First-principles data

When Ga9 Sc2 Zr1 [P4/mmm] is calculated with r²SCAN, the DOS at the Fermi level is 0.37 per eV per atom.
We ran r²SCAN on CoNiSn2 [P2/m] and found that its bulk elastic modulus is 117 GPa.
We ran r²SCAN shifted to the HSE06 gap on Ir1 Sb2 [P2<sub>1</sub>/c] and found that its static index of refraction (electronic only) is 4.41, its high-frequency dielectric constant is 19.4, its refractive index n (λ = 589 nm) is 4.80, its Δn (long-wavelength limit) is 0.208, its birefringence Δn at 589 nm is 0.268 and its photon energy hν at the 1 per micron onset of direct absorption is 1.29 eV.
When AgFe(CO3)2 [R-3] is calculated with HSE06, the highest Fe on-site moment magnitude within atom-centered spheres is 4.09 μ_B.
We ran r²SCAN on Mg8 Ni1 Rh2 [C2/m] and found that its interband contribution to ε<sub>2</sub> at 0.5 eV is 52, its interband contribution to ε<sub>2</sub> at 0.75 eV is 53, its interband contribution to ε<sub>2</sub> at 1 eV is 37, its interband contribution to ε<sub>2</sub> at 1.25 eV is 23, its interband contribution to ε<sub>2</sub> at 1.5 eV is 20 and its interband contribution to ε<sub>2</sub> at 2 eV is 16.
When Ge2 Hg1 Ni1 O6 [C2/c] is calculated with r²SCAN+U, the net magnetic moment μ is 0.00 μ_B/atom.
When Li1 Na1 Rb2 Te2 [Ibam] is calculated with r²SCAN+rVV10, the DOS effective mass m<sub>d</sub>* of the conduction band is 0.25 m_e, the conduction band effective density of states N<sub>c</sub> at 300 K is 3.1e+18 per cm³, the energy difference between the first and second conduction bands is 0.60 eV, the hole mass is 1.5 m_e, the density-of-states mass m<sub>d</sub>* for holes is 3.2 m_e and the effective valence band density of states (300 K) is 1.4e+20 per cm³.
We ran r²SCAN on Ag1 F8 Ge1 Li2 [Cmmm] and found that its formation energy relative to the convex hull is 44 meV atom⁻¹, its cohesive energy per atom is 3.93 eV/atom and its density is 4.20 g/cc.
We ran r²SCAN+rVV10 on F1 Se2 [P1] and found that its G is 9.8 GPa, its elastic modulus is 25.0 GPa, its Poisson's ratio is 0.27, its density is 4.43 g/cc, its bulk modulus is 16.7 GPa and its universal anisotropy index (5G_V/G<sub>R</sub> + K<sub>V</sub>/K<sub>R</sub> − 6) is 3.9.
When Hf3 Ru2 [P4/mmm] is calculated with r²SCAN, the mean atomic volume is 17.9 A^3/atom.
We ran r²SCAN on Mo1 Pt4 V1 [Pmmm] and found that its Drude plasma frequency is 4.40 eV, its v<sub>F</sub>,rms is 4.78 ×10⁵ m/s, its figure of merit ρ<sub>0λ</sub> is 13.7 ×10⁻¹⁶ Ω m², its minimum plasma frequency is 3.37 eV, its maximum plasma frequency is 5.69 eV and its resistivity–mean free path product along the best axis is 8.57 ×10⁻¹⁶ Ω m².
When Ag2 La1 Mg2 [I4/mmm] is calculated with r²SCAN (remark: metallic, and in good metals electrons carry most of the heat), the κ<sub>e</sub> (Wiedemann–Franz, 300 K) is 39 W/m·K, the Pugh ratio (K/G) is 4.14, the longitudinal speed of sound is 3.63 km s⁻¹, the shear-wave speed c<sub>s</sub> is 1.55 km s⁻¹, the Debye-averaged speed of sound is 1.76 km s⁻¹, the Θ<sub>D</sub> is 181 K and the minimum lattice thermal conductivity is 0.45 W/m·K.
We ran r²SCAN on Nb13Pt3 [Amm2] and found that its occupation n_4d per Nb atom is 4.2, its E<sub>F</sub>-referenced center of mass of the occupied Nb 4d partial DOS is -2.07 eV, its occupation n_5d per Pt atom is 8.8 and its E<sub>F</sub>-referenced center of mass of the occupied Pt 5d partial DOS is -4.10 eV.
We ran r²SCAN+rVV10 shifted to the HSE06 gap on Ca2 P1 Sb1 Zn1 [P2<sub>1</sub>/m] and found that its refractive index at 589 nm at 13° to the c axis is 3.54, its RI at 589 nm (vibration direction 29° from a) is 4.27 and its n (E ∥ b, λ = 589 nm) is 4.33.
When KMgH9C2O10 [P-1] is calculated with r²SCAN, the Mg quadrupolar coupling constant C<sub>Q</sub> (absolute value) is 1.57 MHz, the highest-frequency Mg NQR line is 0.464 MHz, the zz component of the C electric-field-gradient tensor in its principal axis system is 2.92 ×10²¹ V/m² and the EFG asymmetry (C) is 0.37.
We ran r²SCAN on Pd9 Pt2 Rh1 [P4/mmm] and found that its J<sub>s</sub> is 0.35 T and its electron spin polarisation at ε<sub>F</sub> is -41 %.